First-principles data

formula & symmetry & case & functional & remark & result \\
\hline
monoclinic BaSiS$_3$ & C2/m & - & PBEsol & - & volume 24.2 Å³ per atom \\
Ta4ReMo2Ir & Pmmm & - & HSE06 & - & volume 16.3 Å³ per atom \\
orthorhombic tantalum monoboride & Cmcm & - & r2SCAN-L & - & density of states within about 0.2 eV of the Fermi level 0.220 states/eV per atom \\
Ga4Al2PAs5 & R3 & Se substituting for As (site 2 of 3), 1 in 20 & r2SCAN+D4 & - & substitution energy 0.61 eV \\
tetragonal Ti$_2$Pt$_2$Pd & P4/mbm & neutral point defect $\mathrm{V_{Pd}}$, relative to the pure elements, supercell of 30 atoms & r2SCAN+SOC & doubtful: it includes the strain energy of another functional's geometry & defect formation energy 2.19 eV \\
tetragonal V$_7$Pd & I4/mmm & - & SG4 & - & density of states within about 0.4 eV of the Fermi level 1.072 states/eV per atom \\
tetragonal ordered In$_{0.6}$Ga$_{0.4}$As$_{0.6}$Sb$_{0.4}$ & I$\bar{4}$m2 & neutral point defect $\mathrm{V_{Ga}}$, relative to the pure elements, supercell of 30 atoms & r2SCAN & - & defect formation energy 2.87 eV \\
CoPt2Ni3 & Cm & (010) surface, 6.6 Å film & PBEsol & - & density of states within about 0.2 eV of the Fermi level 1.452 states/eV per atom; largest spin moment on one atom 2.045 μB \\
monoclinic BaSr$_4$SnS$_6$ & C2/m & - & LDA & doubtful: it includes the strain energy of another functional's geometry & energy of formation -2.10 eV per atom \\
(110)-oriented tetragonal Sc$_2$IrAl surface & P4/mmm & 7.0 Å thin film & r2SCAN+rVV10 & - & work function 4.15 eV \\
orthorhombic Mg$_2$AgInS$_4$ & Fmm2 & - & PBEsol & - & onset of strong absorption (10 per μm) 2.821 eV; reflectance at 589 nm 20.60 %; refractive index at 589 nm 2.638; extinction coefficient at 589 nm 0.233; refractive index at 193 nm 2.365; extinction coefficient at 193 nm 1.773 \\
Y6Bi2Sb3Te & C2/m & - & PBEsol & - & density of states within about 0.4 eV of the Fermi level 0.233 states/eV per atom \\
La3LuO6 & R-3 & neutral La-on-Lu antisite (site 1 of 2), 40-atom cell & HSE06 & - & calculated widest gap near the Fermi level 5.271 eV; calculated gap between filled and empty levels 5.271 eV \\
Ag2Au2AsP3O8 & Pm & - & optB88-vdW & doubtful: it includes the strain energy of another functional's geometry & energy of mixing from AgAuP2O4 and AgAuAs2O4 in the Pm structure 21.02 meV/atom \\
GaAlSb2 & Pmn21 & (100) surface, 4.3 Å film & evGW0@r2SCAN & - & calculated band gap 2.95 eV \\
orthorhombic IrNi$_3$Si$_2$ & Pmc2$_1$ & neutral point defect $\mathrm{V_{Si}}$ (next to 4 Ir and 5 Ni), relative to the pure elements, supercell of 24 atoms & r2SCAN & - & defect formation energy 3.09 eV \\
ordered W$_{0.5}$Mo$_{0.5}$Pt$_2$ & - & slab cut parallel to the (110) plane, ca. 8 Å thick, outermost molybdenum exchanged for vanadium & HSE12s & - & density of states within about 0.2 eV of the Fermi level 0.591 states/eV per atom \\
orthorhombic CuCoGaO$_4$ & Imma & point defect $\mathrm{Ge_{Co}}$, 1 of 4 replaced & r2SCAN & not the ground state; doubtful & substitution energy -1.71 eV \\
trigonal Sc$_3$CoAl$_3$Sn$_2$ & P31m & neutral point defect $\mathrm{C_{i}}$, relative to the pure elements, supercell of 27 atoms & BEEF-vdW & doubtful: it includes the strain energy of another functional's geometry & defect formation energy 0.61 eV \\
cubic YZrZn$_2$ & Fm$\bar{3}$m & - & PET-MAD-S 1.6 (machine-learned potential) & without LO-TO splitting & top optical phonon 177 cm⁻¹ \\
HfZrCS & P-3m1 & - & r2SCAN & - & lattice constant a 3.403 Å; lattice constant c 12.11 Å \\
FrRb4H5 & Immm & - & PET-MAD-S 1.6 (machine-learned potential) & - & bulk modulus 12 GPa \\
In3Ga5Se6S2 & P3m1 & neutral Ga-on-In antisite (site 3 of 3), 48-atom cell, from the pure elements & PET-OMat-S+D3(BJ) (machine-learned potential) & - & defect formation energy -0.30 eV \\
monoclinic Sc$_6$P$_3$As$_2$Sb & C2/m & - & r2SCAN & - & density of states within about 0.4 eV of the Fermi level 0.140 states/eV per atom \\
tetragonal Ta$_5$VPt$_2$ & P$\bar{4}$m2 & - & AM05 & doubtful: it includes the strain energy of another functional's geometry & energy of formation -0.40 eV per atom \\
BaLa3In2 & Pmc21 & Pb substituting for In (10-fold site), 1 in 8 & PBEsol & - & substitution energy -0.37 eV \\
cubic ordered Cs$_{0.25}$Rb$_{0.75}$PbBr$_3$ & Im$\bar{3}$m & - & PBEsol & doubtful: the cell and its end members may not have kept one structure & energy of mixing from CsPbBr3 and RbPbBr3 in the Pm-3m structure -0.031 meV/atom \\
tetragonal Ag$_8$As & I4/mmm & - & MACE-MPA-0 (machine-learned potential) & - & bulk modulus 82 GPa \\
cubic SiN$_2$ & Pa$\bar{3}$ & point defect $\mathrm{Cl_{N}}$, 1 of 16 replaced & r2SCAN & - & calculated widest gap near the Fermi level 3.044 eV; calculated gap between filled and empty levels 3.044 eV \\
monoclinic ordered Mg$_{0.2}$Zn$_{0.8}$Se$_{0.8}$Te$_{0.1}$S$_{0.1}$ & C2 & - & rev-vdW-DF2 & - & calculated band gap 1.32 eV \\
hexagonal Sb2Te & P-3m1 & As substituting for Sb (site 1 of 3), 1 in 24 & r2SCAN+D3(BJ) & - & lattice constant a 4.289 Å; lattice constant c 17.76 Å; mean distance from the doped site to its 3 nearest neighbours 2.743 Å; change in volume per atom -0.874 % \\
khatyrkite (Al$_2$Cu) & - & point defect $\mathrm{Cd_{Cu}}$, 25% Cd-doped & r2SCAN & - & density of states within about 0.4 eV of the Fermi level 0.294 states/eV per atom \\